{"formula": "YWN3", "sg": "P21/m", "xc": "r2SCAN + SOC", "undoped Seebeck coefficient with scattering by density of states (900 K) [μV/K]": -907}
{"formula": "Ti₃GeO₈", "sg": "C222, orthorhombic", "xc": "r2SCAN meta-GGA", "nearest neighbours (Ge–O) [Å]": 1.89, "nearest neighbours (Ti–O) [Å]": 1.92}
{"formula": "CaCdSn", "sg": "P-62m", "case": "electrons", "xc": "HSE06 + SOC", "highest power factor over relaxation time (300 K) [×10¹⁰ W/(m K² s)]": 21, "highest power factor over relaxation time (600 K) [×10¹⁰ W/(m K² s)]": 45, "highest power factor over relaxation time (900 K) [×10¹⁰ W/(m K² s)]": 68}
{"formula": "BaLa₂ZnS₅ (barium lanthanum zinc sulfide)", "sg": "I4/mcm, tetragonal", "case": "evaluated at temperature T = 600 K", "xc": "r2SCAN meta-GGA", "lattice thermal conductivity within one 100 nm grain (a) [W/(m K)]": 0.73, "lattice thermal conductivity within one 100 nm grain (b) [W/(m K)]": 0.73, "lattice thermal conductivity within one 100 nm grain (c) [W/(m K)]": 0.72}
{"formula": "Hf₂ZrN (hafnium zirconium nitride)", "sg": "Cmmm, orthorhombic", "xc": "r2SCAN meta-GGA", "plasma energy (a) [eV]": 3.0, "plasma energy (b) [eV]": 3.8, "plasma energy (c) [eV]": 4.3}
{"formula": "Cu₆ZnO₈ (copper zinc oxide)", "sg": "Fm-3m, cubic", "xc": "r2SCAN meta-GGA", "nearest neighbours (Cu–O) [Å]": 1.88, "nearest neighbours (Zn–O) [Å]": 2.21}
{"formula": "ScRh₃C (scandium rhodium carbide)", "sg": "Pm-3m, cubic", "xc": "HSE06 + SOC", "undoped Seebeck coefficient (300 K) [μV/K]": -4, "undoped Seebeck coefficient (600 K) [μV/K]": 38, "undoped Seebeck coefficient (900 K) [μV/K]": 62}
{"formula": "double perovskite Ca₂AlTaO₆", "case": "evaluated at temperature T = 300 K", "xc": "r2SCAN meta-GGA", "frequency below which heat is carried (50%) [cm-1]": 80, "frequency below which heat is carried (90%) [cm-1]": 304}
{"formula": "Ag₂Al₂GeO₆", "sg": "C2/m, monoclinic", "case": "valence-band holes", "xc": "r2SCAN + SOC", "Seebeck coefficient at 900 K (doping 1e+18 per cm³) [μV/K]": 767, "Seebeck coefficient at 900 K (doping 1e+19 per cm³) [μV/K]": 569, "Seebeck coefficient at 900 K (doping 1e+20 per cm³) [μV/K]": 370, "Seebeck coefficient at 900 K (doping 1e+21 per cm³) [μV/K]": 173}
{"formula": "CsCl-type CsBr", "expt.": "static permittivity = 6.51 (298 K, at 1 MHz)", "xc": "r2SCAN and r2SCAN+rVV10", "static dielectric constant": 6.4}
{"formula": "NASICON-type AgHf₂(PO₄)₃", "xc": "r2SCAN meta-GGA", "rms displacement along one axis at 298 K (Ag) [Å]": 0.327, "rms displacement along one axis at 298 K (Hf) [Å]": 0.069, "rms displacement along one axis at 298 K (P) [Å]": 0.074, "rms displacement along one axis at 298 K (O) [Å]": 0.114}
{"formula": "K₂PbP₄O₁₂", "sg": "I-4, tetragonal", "xc": "r2SCAN meta-GGA", "nearest neighbours (P–O) [Å]": 1.48, "nearest neighbours (Pb–O) [Å]": 2.54, "nearest neighbours (K–O) [Å]": 2.77}
{"formula": "ZrSe₂S", "sg": "P2₁/m, monoclinic", "xc": "r2SCAN+rVV10", "nearest neighbours (Se–Se) [Å]": 2.34, "nearest neighbours (Zr–S) [Å]": 2.60}
{"formula": "MgZnS₂ (magnesium zinc sulfide)", "sg": "P-4m2, tetragonal", "case": "evaluated at temperature T = 600 K", "xc": "r2SCAN meta-GGA", "frequency below which heat is carried in 100 nm grains (50%) [cm-1]": 79, "frequency below which heat is carried in 100 nm grains (90%) [cm-1]": 154}
{"formula": "NH₄Al(CO₃)(OH)₂", "sg": "Pnma, orthorhombic", "case": "conduction electrons", "xc": "HSE06 + SOC", "Seebeck coefficient at 600 K (doping 1e+18 per cm³) [μV/K]": -532, "Seebeck coefficient at 600 K (doping 1e+19 per cm³) [μV/K]": -336, "Seebeck coefficient at 600 K (doping 1e+20 per cm³) [μV/K]": -159, "Seebeck coefficient at 600 K (doping 1e+21 per cm³) [μV/K]": -56}
{"formula": "SrFe4Sb12", "sg": "Im-3", "xc": "r2SCAN meta-GGA", "highest phonon frequency [cm-1]": 259, "mean phonon frequency [cm-1]": 145, "Debye temperature of the mean phonon frequency [K]": 278, "widest phonon gap [cm-1]": 64, "zero point energy [meV/atom]": 26.9, "isochoric specific heat at 298 K [J/(g K)]": 0.228}
{"formula": "CuAu-ordered InGaSb₂", "sg": "P-4m2, tetragonal", "xc": "r2SCAN+rVV10", "highest mode slope [cm-1/GPa]": 5.2, "highest mode Gruneisen parameter": 1.24, "least Gruneisen parameter of modes from 50 cm-1": 1.24, "bulk modulus [GPa]": 50}
{"formula": "Ag₂HgSnTe₂S₂", "sg": "Fmm2, orthorhombic", "case": "valence-band holes", "xc": "r2SCAN + SOC", "remark": "The undoped crystal's own electrons and holes change the coefficient by 10 μV/K or more up to 10¹⁹ per cm³ at 300 K, up to 10²⁰ at 600 K and up to 10²⁰ at 900 K, and the second set's often at heavier doping and lower temperature too. Those values, of which some even have their sign reversed, hang on the overlap, and on giving electrons and holes the same relaxation time. r2SCAN can close a real gap. HSE06 gives these bands a gap of 0.29 eV", "Seebeck coefficient at 900 K (doping 1e+18 per cm³) [μV/K]": -20, "Seebeck coefficient at 900 K (doping 1e+19 per cm³) [μV/K]": -2, "Seebeck coefficient at 900 K (doping 1e+20 per cm³) [μV/K]": 138, "Seebeck coefficient at 900 K (doping 1e+21 per cm³) [μV/K]": 118}
{"formula": "SrAg₂GeSe₂S₂", "sg": "C2, monoclinic", "case": "conduction electrons", "xc": "HSE06 + SOC", "Seebeck coefficient at 600 K (doping 1e+18 per cm³) [μV/K]": -435, "Seebeck coefficient at 600 K (doping 1e+19 per cm³) [μV/K]": -249, "Seebeck coefficient at 600 K (doping 1e+20 per cm³) [μV/K]": -119}
{"formula": "GeSiON₂", "sg": "P2₁, monoclinic", "case": "evaluated at temperature T = 600 K", "xc": "r2SCAN meta-GGA", "lattice thermal conductivity within one 100 nm grain (a) [W/(m K)]": 9.3, "lattice thermal conductivity within one 100 nm grain (b) [W/(m K)]": 10, "lattice thermal conductivity within one 100 nm grain (c) [W/(m K)]": 9.4}
{"formula": "ZrS2", "sg": "P63mc", "xc": "r2SCAN+rVV10 and r2SCAN", "electron Frohlich coupling": 1.88, "electron polaron binding [meV]": 72, "electron polaron mass [m_e]": 1.4, "hole Frohlich coupling": 1.75, "hole polaron binding [meV]": 71, "hole polaron mass [m_e]": 1.4}
{"formula": "InAl₇N₈ (indium aluminum nitride)", "sg": "Cm, monoclinic", "xc": "r2SCAN meta-GGA", "rms displacement along one axis (N, 0 K) [pm]": 4.8, "rms displacement along one axis (N, 300 K) [pm]": 5.9, "rms displacement along one axis (Al, 0 K) [pm]": 4.2, "rms displacement along one axis (Al, 300 K) [pm]": 5.6, "rms displacement along one axis (In, 0 K) [pm]": 3.2, "rms displacement along one axis (In, 300 K) [pm]": 5.8}
{"formula": "E-type Ho₂Si₂O₇", "sg": "Pnma, orthorhombic", "case": "evaluated at temperature T = 300 K", "xc": "r2SCAN meta-GGA", "lattice thermal conductivity [W/(m K)]": 5.6, "isotopically pure lattice thermal conductivity [W/(m K)]": 5.6, "lattice thermal conductivity in 100 nm grains [W/(m K)]": 3.3, "lattice thermal diffusivity [mm²/s]": 2.5, "isochoric heat capacity [MJ/(m³ K)]": 2.27, "heat capacity weighted anharmonic linewidth percent of frequency": 1.7}
{"formula": "KHTeOF₄", "sg": "P2₁, monoclinic", "xc": "r2SCAN meta-GGA", "static dielectric constant": 6.1}